Relaxed structures from a DFT study of Ni on W's site beside a vacancy of S in free-standing monolayer 2H-WS2

They can include metastable forms and reference structures, such as a clean host or a free molecule. Learned potentials proposed many of the starting structures, and made any amorphous part.

A slab (NiS71W35, charge +2), relaxed in rev-vdW-DF2:
107
Lattice="19.0394 0 0 -9.5197 16.4886 0 0 0 19" pbc="T T F"
S 3.111 1.848 7.945
S 6.328 1.846 7.927
S 9.52 1.837 7.921
S 12.712 1.846 7.927
S 15.929 1.847 7.944
S -1.593 4.638 7.88
S 1.594 4.638 7.88
S 4.762 4.597 7.922
S 7.933 4.576 7.923
S 11.107 4.576 7.923
S 14.278 4.597 7.922
S 6.347 7.322 7.919
S 9.52 7.311 7.921
S 12.693 7.322 7.919
S -3.179 7.356 7.919
S 0 7.351 7.927
S 3.179 7.355 7.919
S 7.928 10.045 7.921
S 11.111 10.045 7.921
S -4.75 10.067 7.919
S -1.583 10.091 7.92
S 1.583 10.091 7.92
S 4.75 10.067 7.919
S -6.31 12.771 7.901
S -3.168 12.828 7.925
S 0 12.838 7.921
S 3.168 12.828 7.925
S 6.31 12.771 7.901
S 9.52 12.768 7.931
S -4.757 15.563 7.91
S -1.591 15.586 7.925
S 1.591 15.586 7.925
S 4.756 15.563 7.909
S -7.921 15.507 7.974
S 7.921 15.507 7.973
W 6.332 0.006 9.5
W 9.52 0.012 9.5
W 12.707 0.006 9.499
S 0 1.35 9.502
W 7.93 2.748 9.5
W 11.11 2.748 9.5
W 4.739 2.773 9.5
W 14.301 2.772 9.5
W -1.585 2.943 9.5
W 1.585 2.943 9.5
W -3.183 5.534 9.5
W 0 5.505 9.5
W 3.183 5.534 9.5
W 6.348 5.498 9.5
W 9.52 5.488 9.5
W 12.692 5.498 9.5
W 4.764 8.246 9.5
W 7.932 8.223 9.5
W 11.107 8.223 9.5
W 14.276 8.246 9.5
W -1.591 8.266 9.5
W 1.591 8.266 9.5
W 9.52 10.946 9.5
W -3.171 10.993 9.5
W 0 11.007 9.5
W 3.171 10.993 9.5
W 6.336 10.961 9.5
W 12.703 10.961 9.5
W -7.864 13.637 9.5
W 7.864 13.636 9.5
W -4.765 13.73 9.5
W 4.765 13.73 9.5
W -1.584 13.752 9.5
W 1.584 13.752 9.5
Ni 9.519 15.732 9.501
W -6.298 16.484 9.5
W 6.298 16.483 9.5
S -7.921 15.507 11.027
S 7.92 15.506 11.027
S 3.111 1.847 11.056
S 6.328 1.846 11.073
S 9.52 1.837 11.079
S 12.712 1.846 11.072
S 15.929 1.847 11.055
S -1.593 4.638 11.12
S 1.594 4.638 11.12
S 4.762 4.597 11.078
S 7.933 4.576 11.077
S 11.107 4.576 11.077
S 14.278 4.597 11.078
S 6.347 7.322 11.081
S 9.52 7.311 11.08
S 12.693 7.322 11.081
S -3.179 7.355 11.082
S 0 7.351 11.073
S 3.179 7.355 11.082
S 7.928 10.045 11.079
S 11.111 10.045 11.079
S -4.75 10.067 11.081
S -1.583 10.092 11.08
S 1.583 10.092 11.08
S 4.75 10.067 11.081
S -6.31 12.771 11.099
S -3.168 12.828 11.075
S 0 12.838 11.078
S 3.168 12.828 11.075
S 6.31 12.771 11.099
S 9.52 12.768 11.07
S -4.756 15.563 11.09
S -1.591 15.586 11.075
S 1.591 15.586 11.074
S 4.756 15.562 11.09

A slab (NiS71W35, charge +1, net moment 1 μB), relaxed in rev-vdW-DF2:
107
Lattice="19.0394 0 0 -9.5197 16.4886 0 0 0 19" pbc="T T F"
S 6.353 1.85 7.94
S 12.687 1.85 7.941
S 3.186 1.856 7.9
S 15.854 1.856 7.901
S -1.605 4.592 7.904
S 1.605 4.592 7.904
S 0 7.332 7.943
S -1.585 10.073 7.946
S 1.585 10.073 7.946
S -6.311 12.783 7.91
S -3.159 12.815 7.937
S 0 12.823 7.943
S 3.159 12.815 7.938
S 6.311 12.783 7.91
S 9.52 12.799 7.915
S -7.883 15.517 7.881
S 7.882 15.517 7.881
S -4.723 15.558 7.896
S -1.578 15.578 7.939
S 1.578 15.578 7.94
S 4.723 15.558 7.897
S 9.52 1.843 7.955
S 4.77 4.594 7.954
S 7.936 4.586 7.965
S 11.104 4.586 7.966
S 14.269 4.593 7.955
S -3.178 7.328 7.953
S 3.178 7.328 7.952
S 6.349 7.326 7.962
S 9.52 7.323 7.968
S 12.69 7.326 7.963
S -4.755 10.061 7.953
S 4.755 10.061 7.952
S 7.931 10.059 7.95
S 11.108 10.059 7.95
S 0 1.585 8.262
Ni 9.519 15.981 9.334
W 3.225 0.025 9.445
W 15.814 0.025 9.446
W -1.582 2.806 9.445
W 1.582 2.806 9.445
W 6.345 0.005 9.505
W 9.52 0.005 9.523
W 12.694 0.005 9.506
W 4.754 2.755 9.511
W 7.931 2.75 9.533
W 11.109 2.75 9.534
W 14.286 2.755 9.512
W -3.167 5.496 9.53
W 0 5.476 9.502
W 3.167 5.496 9.529
W 6.347 5.5 9.54
W 9.52 5.495 9.545
W 12.692 5.5 9.541
W -1.588 8.242 9.523
W 1.588 8.242 9.523
W 4.759 8.238 9.536
W 7.932 8.242 9.54
W 11.108 8.242 9.54
W 14.281 8.238 9.536
W -3.17 10.99 9.523
W 0 10.991 9.522
W 3.17 10.99 9.523
W 6.345 10.984 9.521
W 9.52 10.989 9.515
W 12.695 10.984 9.521
W -7.883 13.717 9.466
W -4.756 13.736 9.498
W -1.584 13.744 9.516
W 1.584 13.744 9.516
W 4.756 13.736 9.498
W 7.883 13.717 9.466
S -7.988 15.649 10.919
S 7.987 15.648 10.92
S 3.089 1.842 11.049
S 9.52 12.859 11.048
S 6.33 1.829 11.095
S 9.52 1.83 11.107
S 12.709 1.829 11.096
S 15.951 1.841 11.05
S -1.554 4.553 11.091
S 1.554 4.553 11.09
S 4.751 4.574 11.103
S 7.93 4.577 11.117
S 11.109 4.577 11.118
S 14.288 4.574 11.104
S -3.165 7.323 11.108
S 0 7.31 11.086
S 3.165 7.322 11.107
S 6.344 7.33 11.118
S 9.52 7.329 11.119
S 12.696 7.33 11.119
S -4.756 10.079 11.103
S -1.584 10.075 11.1
S 1.584 10.074 11.1
S 4.756 10.078 11.103
S 7.936 10.085 11.104
S 11.103 10.085 11.104
S -6.341 12.833 11.084
S -3.175 12.831 11.088
S 0 12.828 11.094
S 3.175 12.831 11.088
S 6.34 12.832 11.084
S -4.774 15.579 11.066
S -1.594 15.578 11.091
S 1.594 15.578 11.092
S 4.774 15.579 11.067

A slab (NiS71W35), relaxed in rev-vdW-DF2:
107
Lattice="19.0394 0 0 -9.5197 16.4886 0 0 0 19" pbc="T T F"
S 6.357 1.85 7.948
S 12.683 1.85 7.948
S 3.203 1.865 7.9
S 15.836 1.865 7.9
S -1.604 4.57 7.928
S 1.604 4.57 7.928
S -6.303 12.782 7.911
S -3.155 12.812 7.943
S 0 12.819 7.949
S 3.155 12.812 7.943
S 6.303 12.782 7.911
S 9.52 12.81 7.921
S -7.866 15.518 7.877
S 7.866 15.518 7.877
S -4.721 15.561 7.9
S -1.576 15.575 7.944
S 1.576 15.575 7.944
S 4.721 15.561 7.9
S 9.52 1.843 7.961
S 4.771 4.599 7.963
S 7.936 4.589 7.971
S 11.103 4.589 7.971
S 14.269 4.599 7.963
S -3.174 7.323 7.961
S 0 7.32 7.955
S 3.174 7.323 7.961
S 6.348 7.33 7.97
S 9.52 7.328 7.974
S 12.691 7.33 7.97
S -4.751 10.06 7.959
S -1.583 10.067 7.954
S 1.583 10.067 7.954
S 4.751 10.06 7.959
S 7.93 10.065 7.956
S 11.109 10.065 7.956
S 0 1.54 8.33
Ni 9.52 15.912 9.331
W 6.35 0 9.51
W 9.52 0.003 9.527
W 12.689 0 9.51
W 3.241 0.052 9.451
W 15.798 0.052 9.451
W 1.606 2.764 9.464
W 4.761 2.76 9.519
W 7.933 2.752 9.538
W 11.106 2.752 9.538
W 14.278 2.76 9.519
W 17.434 2.764 9.464
W -3.167 5.496 9.54
W 0 5.47 9.517
W 3.167 5.496 9.54
W 6.349 5.503 9.547
W 12.69 5.503 9.547
W -4.755 8.238 9.543
W -1.586 8.237 9.532
W 1.586 8.237 9.532
W 4.755 8.238 9.543
W 7.932 8.248 9.545
W 11.108 8.248 9.545
W -6.34 10.986 9.526
W -3.166 10.988 9.529
W 0 10.988 9.528
W 3.167 10.988 9.529
W 6.34 10.986 9.526
W 9.52 10.996 9.517
W -7.866 13.725 9.465
W -4.752 13.735 9.501
W -1.582 13.743 9.521
W 1.582 13.743 9.521
W 4.752 13.735 9.501
W 7.866 13.725 9.465
W 9.52 5.499 9.55
S -7.984 15.658 10.908
S 7.984 15.658 10.908
S 9.52 12.873 11.041
S 3.123 1.841 11.072
S 6.337 1.827 11.099
S 9.52 1.83 11.111
S 12.702 1.827 11.099
S 15.916 1.841 11.072
S -1.559 4.537 11.095
S 1.559 4.537 11.095
S 4.756 4.579 11.111
S 7.932 4.579 11.122
S 11.108 4.579 11.122
S 14.284 4.579 11.111
S -3.164 7.32 11.117
S 0 7.304 11.096
S 3.164 7.32 11.117
S 6.344 7.334 11.123
S 9.52 7.335 11.123
S 12.695 7.334 11.123
S -4.754 10.079 11.108
S -1.583 10.072 11.106
S 1.583 10.072 11.106
S 4.754 10.079 11.108
S 7.937 10.093 11.106
S 11.103 10.093 11.106
S -6.336 12.835 11.088
S -3.173 12.83 11.092
S 0 12.826 11.099
S 3.173 12.83 11.092
S 6.336 12.835 11.088
S -4.77 15.579 11.071
S -1.592 15.575 11.097
S 1.592 15.575 11.097
S 4.77 15.579 11.071

A slab (NiS71W35, charge -1, net moment 1 μB), relaxed in rev-vdW-DF2:
107
Lattice="19.0394 0 0 -9.5197 16.4886 0 0 0 19" pbc="T T F"
S 6.346 1.848 7.95
S 3.181 1.857 7.901
S 15.859 1.857 7.901
S -1.603 4.602 7.907
S 1.603 4.602 7.907
S 0 7.345 7.943
S -6.308 12.78 7.911
S -3.158 12.817 7.944
S 0 12.827 7.949
S 3.158 12.817 7.944
S 6.307 12.78 7.911
S 9.52 12.783 7.922
S -7.888 15.511 7.88
S 7.887 15.51 7.879
S -4.732 15.558 7.903
S -1.581 15.579 7.947
S 1.581 15.579 7.947
S 4.732 15.558 7.903
S 9.52 1.841 7.963
S 12.694 1.848 7.95
S 4.764 4.597 7.959
S 7.933 4.583 7.972
S 11.106 4.584 7.972
S 14.276 4.596 7.959
S -3.174 7.336 7.955
S 3.174 7.336 7.955
S 6.345 7.325 7.969
S 9.52 7.321 7.974
S 12.695 7.325 7.969
S -4.75 10.063 7.956
S -1.583 10.08 7.951
S 1.583 10.08 7.951
S 4.75 10.062 7.957
S 7.927 10.056 7.957
S 11.113 10.056 7.957
S 0 1.579 8.313
W 3.221 0.036 9.449
W 15.818 0.035 9.45
W -1.575 2.806 9.443
W 1.576 2.806 9.442
Ni 9.519 15.876 9.35
W 6.339 -0.001 9.512
W 9.52 0.004 9.529
W 12.701 -0.001 9.512
W 7.928 2.748 9.539
W 11.111 2.748 9.539
W 4.743 2.759 9.515
W 14.297 2.759 9.515
W -3.162 5.508 9.531
W 0 5.497 9.502
W 3.162 5.508 9.531
W 6.342 5.498 9.544
W 9.52 5.493 9.549
W 12.697 5.498 9.544
W -4.752 8.241 9.54
W -1.585 8.25 9.526
W 1.585 8.25 9.526
W 4.752 8.241 9.54
W 7.929 8.239 9.544
W 11.11 8.239 9.544
W -6.334 10.984 9.526
W -3.167 10.991 9.528
W 0 10.997 9.527
W 3.167 10.991 9.528
W 6.334 10.984 9.526
W 9.52 10.979 9.519
W -7.883 13.688 9.47
W -4.757 13.735 9.503
W -1.584 13.745 9.522
W 1.584 13.745 9.522
W 4.756 13.734 9.503
W 7.882 13.688 9.47
S -7.994 15.639 10.923
S 7.993 15.639 10.924
S 3.088 1.836 11.051
S 6.321 1.828 11.096
S 9.52 1.829 11.11
S 12.718 1.829 11.096
S 15.952 1.836 11.052
S -1.551 4.56 11.087
S 1.551 4.56 11.087
S 4.743 4.577 11.105
S 7.927 4.575 11.119
S 11.113 4.575 11.119
S 14.296 4.577 11.105
S -3.16 7.328 11.112
S 0 7.319 11.09
S 3.16 7.328 11.112
S 6.339 7.328 11.12
S 9.52 7.328 11.121
S 12.7 7.328 11.12
S -4.752 10.078 11.108
S -1.582 10.08 11.104
S 1.582 10.08 11.104
S 4.752 10.078 11.108
S 7.931 10.081 11.105
S 11.108 10.081 11.105
S -6.338 12.828 11.091
S -3.175 12.832 11.092
S 0 12.832 11.1
S 3.175 12.832 11.092
S 6.338 12.828 11.092
S 9.52 12.838 11.053
S -4.785 15.579 11.071
S -1.597 15.578 11.096
S 1.597 15.578 11.096
S 4.784 15.579 11.071

A slab (NiS71W35, charge -2, net moment 2 μB), relaxed in rev-vdW-DF2:
107
Lattice="19.0394 0 0 -9.5197 16.4886 0 0 0 19" pbc="T T F"
S 3.175 1.84 7.921
S 15.866 1.839 7.921
S -1.599 4.589 7.921
S 1.6 4.589 7.922
S -6.317 12.797 7.947
S 6.316 12.796 7.946
S -7.838 15.515 7.862
S 7.835 15.512 7.86
S -4.719 15.557 7.93
S 4.719 15.556 7.93
S 6.346 1.846 7.967
S 9.52 1.84 7.984
S 12.694 1.846 7.967
S 4.762 4.591 7.976
S 7.933 4.586 7.992
S 11.107 4.586 7.992
S 14.278 4.59 7.976
S -3.173 7.329 7.975
S 0 7.342 7.956
S 3.173 7.329 7.975
S 6.346 7.33 7.991
S 9.52 7.33 7.996
S 12.694 7.33 7.991
S -4.752 10.067 7.979
S -1.584 10.076 7.971
S 1.584 10.076 7.971
S 4.751 10.066 7.978
S 7.931 10.072 7.981
S 11.109 10.073 7.981
S -3.157 12.813 7.965
S 0 12.821 7.969
S 3.156 12.813 7.964
S 9.52 12.82 7.95
S -1.577 15.573 7.967
S 1.576 15.573 7.967
S 0.001 1.601 8.176
W -1.536 2.782 9.443
W 1.539 2.781 9.444
Ni 9.515 16.059 9.364
W 3.215 0.012 9.472
W 6.35 -0.002 9.532
W 9.52 0.001 9.549
W 15.825 0.009 9.471
W 4.739 2.753 9.529
W 14.301 2.752 9.528
W -3.156 5.494 9.546
W 0 5.493 9.512
W 3.156 5.494 9.546
W -1.583 8.244 9.544
W 1.583 8.244 9.544
W -6.334 10.991 9.548
W -3.165 10.99 9.549
W 0 10.992 9.547
W 3.165 10.989 9.549
W 6.333 10.99 9.548
W 9.52 11.004 9.543
W -7.899 13.74 9.498
W -4.746 13.736 9.527
W -1.582 13.739 9.544
W 1.582 13.739 9.544
W 4.745 13.735 9.526
W 7.897 13.738 9.498
W 3.17 16.487 9.531
W 7.927 2.748 9.558
W 11.113 2.748 9.558
W 6.34 5.498 9.562
W 9.52 5.498 9.569
W 12.701 5.498 9.562
W -4.75 8.241 9.559
W 4.75 8.241 9.559
W 7.93 8.249 9.565
W 11.11 8.249 9.565
S -7.939 15.636 11.002
S 7.936 15.631 11.004
S 3.071 1.833 11.054
S 6.318 1.83 11.115
S 9.52 1.83 11.129
S 12.722 1.829 11.114
S 15.971 1.832 11.052
S -1.537 4.537 11.096
S 1.538 4.537 11.096
S 4.738 4.57 11.12
S 7.926 4.577 11.137
S 11.114 4.577 11.137
S 14.302 4.569 11.12
S -3.156 7.317 11.127
S 0 7.31 11.106
S 3.156 7.317 11.127
S 6.338 7.33 11.137
S 9.52 7.334 11.14
S 12.701 7.33 11.137
S -4.752 10.079 11.129
S -1.582 10.072 11.124
S 1.582 10.072 11.124
S 4.751 10.079 11.129
S 7.934 10.095 11.126
S 11.106 10.095 11.126
S -6.343 12.841 11.105
S -3.171 12.828 11.117
S 0 12.825 11.122
S 3.171 12.827 11.117
S 6.342 12.839 11.105
S 9.519 12.872 11.079
S -4.768 15.581 11.089
S -1.592 15.575 11.117
S 1.592 15.574 11.117
S 4.768 15.58 11.089
